According to PET-MAD-S 1.6 (machine-learned potential), orthorhombic SnCSi6 [I2_12_12_1, #24] has an elastic-constant Debye temperature T_D of 529.2 K.
At the HSE06 level, a Ge-for-Si substitution (GeSi) in tetragonal Ti2Si [I4/mcm, #140] (1 in 8) shows an electronic density of states near the Fermi level (within about 0.4 eV) of 0.363 states/eV per atom.
According to r2SCAN+D3(BJ)-ATM, the (11-20) rhombohedral Sc2MgSe surface [R-3m, #166] (3.6 Å film) has an E_vac − E_F of 3.49 eV.
At the HSE06 level, Rh substituting for V in Ba3V2O8 [R-3m] (1 in 4) shows a substitutional energy of 9.09 eV.
According to r2SCANh, a Cd-for-Zr substitution (CdZr) in tetragonal ZrO2 [P4_2/nmc, #137] (1 in 16) has a calculated largest E_g near the Fermi energy of 4.628 eV, a calculated energy of the lowest unoccupied state relative to the highest occupied state of 0.000 eV, a total magnetization of the cell of 2 Bohr magnetons and a largest on-site spin moment of 0.234 Bohr magnetons. Experiment gives undoped ZrO2 (tetragonal, P42/nmc) a band gap of 5.78 eV (direct).
At the SOGGA11-X level, neutral H at an interstitial site (H_i) in orthorhombic ordered Sn0.25Ge0.375Si0.375 [Amm2, #38] (32-atom cell) (remark: doubtful: a missing or small moment may come from starting with too little spin, or none) shows a calculated largest E_g near the Fermi energy of 1.127 eV, a calculated energy of the lowest unoccupied state relative to the highest occupied state of 0.000 eV, a total magnetization of the cell of 0.000 Bohr magnetons and a largest on-site spin moment of 0.000 Bohr magnetons.
At the PBEsol level, a (111) slab of In2La6N (about 12 Å thick (on the ordered crystal's own axes), with Fe for the outermost In) (remark: doubtful) shows an electronic density of states near the Fermi level (within about 0.2 eV) of 1.519 states/eV per atom.
At the PBEsol level, a (110) slab of Al3AuRu2 (about 11 Å thick (on the ordered crystal's own axes)) shows a calculated electronic band gap of 0.00 eV.
At the HISS level, the (001) monoclinic SbVO4 surface [P2_1/c, #14] (10.3 Å film) (remark: not the ground state) shows a largest on-site spin moment of 1.552 Bohr magnetons.
According to HSE06, a Bi-for-Co substitution (BiCo) in delafossite CoPdO2 [R-3m, #166] (25% Bi) has an electronic density of states near the Fermi level (within about 0.4 eV) of 0.223 states/eV per atom.
At the PBEsol level, orthorhombic CoZr4 [Ibam, #72] shows a volume of 19.8 Å³ per atom.
According to HSE06, the (11-20) surface of RbIrPoO6 [P312] (5.5 Å film) has a magnetic moment of 0.11 μB per atom.
At the HSE06 level, the (110) tetragonal AlRbO2 surface [I-42d, #122] (4.0 Å film) shows a mean nearest-neighbor separation of 1.984 Å, a separation of the film's two opposite outermost atomic planes of 2.852 Å and a shortest interatomic distance d_min of 1.653 Å.
At the PBEsol level, the (100) tetragonal Zn2Ni5As surface [I4/mmm, #139] (9.0 Å film) shows an E_vac − E_F of 4.74 eV.
At the PBEsol+SOC level, a Hf-for-Zr substitution (HfZr) in trigonal PdZrTe4 [P-3m1, #164] (1 in 4) shows an electronic density of states near the Fermi level (within about 0.4 eV) of 0.483 states/eV per atom.
At the LDA level, the (10-10) hexagonal Al3AuPt2Zr3 surface [P-62m, #189] (11.8 Å film) (remark: doubtful: it includes the strain energy of another functional's geometry) shows a surface energy of 2.38 J m-2.
According to r2SCAN, the (11-20) surface of Nb2SC MAX phase [P63/mmc] (8.2 Å film) has an electronic density of states near the Fermi level (within about 0.2 eV) of 0.485 states/eV per atom.
According to PET-OMAD-S+D3(BJ) (machine-learned potential), a Hg-for-Ga substitution (HgGa) (site 2 of 3) in monoclinic Ga3In3SeTe5 [Cm, #8] (1 in 9) has a substitutional energy of 0.59 eV.
According to r2SCAN, monoclinic InRhLa4 [C2/c, #15] has a volume of 31.1 Å³ per atom.
According to r2SCAN, a Ga-for-Sn substitution (GaSn) in orthorhombic SnZrS3Se [Imm2, #44] (1 in 4) has a cell length a of 7.119 Å, a unit-cell edge length b of 7.632 Å, a lattice constant c of 10.84 Å, an average distance from the impurity site to the 6 nearest atoms of 2.605 Å and a change in average atomic volume of -0.852 %.
At the r2SCAN level, the (110) tetragonal Cu5Rh surface [P4/mmm, #123] (11.0 Å film) shows an E_vac − E_F of 4.73 eV.
According to PET-OMat-S+D3(BJ) (machine-learned potential), trigonal CoSrAsO6 [P312, #149] (remark: without LO-TO splitting) has an ω_max(Γ) of 677 cm-1.
According to PBEsol+D3, cubic ordered Mg2Si0.5Ge0.5Se4 [F-43m, #216] (remark: doubtful: it includes the strain energy of another functional's geometry) has an E_mix (ref. Mg2SiSe4 and Mg2GeSe4, both Fd-3m) of 1.132 meV per atom.
At the PBEsol level, neutral Rh on the La site (RhLa) in orthorhombic Co2Rh3La2B4 [Fmmm, #69] (33-atom cell, from the pure elements) shows a formation energy of 1.99 eV.
At the HSE06 level, a S-for-N substitution (SN) (next to 2 Hf, 2 Nb and 2 Ti) in orthorhombic NbTi2HfN4 [Cmmm, #65] (1 in 16) shows a substitutional energy of 2.40 eV.
According to ωB97X, trigonal Pb6S5Te [P-3m1, #164] has a calculated largest E_g near the Fermi energy of 4.758 eV and a calculated energy of the lowest unoccupied state relative to the highest occupied state of 4.758 eV.
According to r2SCAN, the (010) surface of Ga5NPAs3 [Cm] (3.8 Å film) has a surface energy of 0.51 J m-2.
At the DD-RSH-CAM level, orthorhombic CuK2Sb [Cmcm, #63] shows a calculated electronic band gap of 2.01 eV.
At the PBEsol+DMFT level, the (10-10) trigonal CoIr2Ru3 surface [P-3m1, #164] (4.6 Å film) shows a largest local d moment surviving at long times in the paramagnet of 0.908 Bohr magnetons, a max. instantaneous d moment of 1.692 Bohr magnetons and a mass enhancement factor of 1.606.
According to MS1, the (100) monoclinic VAgF6 surface [C2/m, #12] (3.9 Å film) has a calculated direct gap E_g,dir of 1.099 eV.
At the r2SCAN-L level, neutral Sn on the Sb site (SnSb) in orthorhombic SnMnSb2O8 [Cmmm, #65] (24-atom cell, from the pure elements) (remark: not the ground state; doubtful: it includes the strain energy of another functional's geometry) shows a formation energy of -1.37 eV.
According to LDA, Sn2Si3 [Cm] has an electronic density of states near the Fermi level (within about 0.4 eV) of 0.101 states/eV per atom.